Crystal & Space group & System & Theory & Drude plasma frequency [eV] \\
\hline
Hg3 I1 & Cmmm & - & r2SCAN+rVV10, from the optical spectrum & 3.22 \\
In1 Lu1 Sn2 & P4/mmm & - & r2SCAN+rVV10, from the optical spectrum & 7.60 \\
Au1 Na2 & I4/mcm & - & r2SCAN, from the optical spectrum & 5.90 \\
Li4PtH4 & I4/m & - & r2SCAN+rVV10, from the optical spectrum & 5.00 \\
Li3H2 & P63/mmc & - & r2SCAN, from the optical spectrum & 3.68 \\
Li3Pd2ZnGe2 & P-4m2 & - & r2SCAN, from the optical spectrum & 6.74 \\
Li1 O3 W1 & R3c & wavelength: 633, thickness: 200 & PBEsol, from the optical spectrum & 4.80 \\
Li2 Pd2 Sn1 & R3m & - & r2SCAN, from the optical spectrum & 5.66 \\